r²SCAN predicts that Ru2Al3 (I4/mmm) (-1.5% biaxial strain in the (001) plane) has a cell volume per atom of 13.3 Å³/atom.

HSE predicts that Zr4GaSi (I422) has a cell volume per atom of 19.8 Å³/atom.

MS2 predicts that ordered Ge0.25Si0.75 (P-4m2) (remark: doubtful: it includes the strain energy of another functional's geometry) has a ΔEf of 0.02 eV/atom.

GGA-PBEsol predicts that CoNi4Au3 (Cmmm) has a magnetic moment of 0.49 Bohr magnetons per atom.

As measured, SiO2 (amorphous) has an electron mass of 0.5 m_e (film, tunnelling effective mass, thermally grown thin oxide, Fowler-Nordheim tunnelling). r²SCAN predicts that beta-tridymite SiO2 (P6_3/mmc) (+1.2% shear strain between [1-100] and [0001]) has an electron effective mass of 0.60 m_e.

r²SCAN0 predicts that LaLiCdAs2 (P3m1) has a theoretical minimum direct energy gap of 2.531 eV.

PET-MAD-S 1.6 (machine-learned potential) gives Pd5Si (Cmmm) a ΔEf of -0.27 eV/atom.

HSE03 predicts that GaBNAs (Pmm2) has a theoretical electronic band gap of 0.00 eV.

HSE gives CoP2O6 (P-31m) (on the lattice of CoAs2O6) a theoretical electronic band gap of 5.00 eV.

MACE-MPA-0 (machine-learned potential) predicts that Ba5Sb2OTe (P4/mmm) has a cell volume per atom of 39.4 Å³/atom.

GGA-PBEsol gives Mg3CdZn2Te6 (Cm) an electron effective mass of 0.13 m_e.

r²SCAN+rVV10 predicts that C11H8BrN3O (P-1) has a theoretical minimum direct energy gap of 2.524 eV.